First-principles data

formula, system, theory, remark, result
"bare, distorted (100) surface of cubic TaN", "C atom (in CF2; bonded to 2 F, and to 2 Ta of the surface) of reacted CF3 (split into CF2 (on Ta) and F (on Ta)), surface coverage 0.65 nm⁻²", r2SCAN+rVV10, "the thin slab distorts; the surface is metastable, as it has a lower form; other products may be lower", shortest C–F bond length 1.38 angstrom; C-F bond length (max) 1.39 angstrom; distance from adsorbate C to the bonded surface Ta atom 2.25 angstrom; vertical position with respect to the top non-H surface atom prior to adsorption 1.4 angstrom
pristine monoclinic HfO2(001), "C atom (in C4F4; bonded to 2 F and C, and to O of the surface) of reacted hexafluorobutadiene (split into C4F4 (on Hf and O) and 2 × F (on Hf)), surface coverage 0.95 nm⁻²", r2SCAN+rVV10, "the surface is metastable, as it has a lower form; other products may be lower", shortest C–F bond length 1.33 angstrom; C-F bond length (max) 1.55 angstrom; d_C-C 1.49 angstrom; distance from adsorbate C to the bonded surface O atom 1.31 angstrom; vertical position with respect to the top non-H surface atom prior to adsorption 1.0 angstrom